Computed values

Compound	Space group	Method	Calculated smallest direct gap [eV]
HZO	#65	GW (G0W0@PBE)	5.146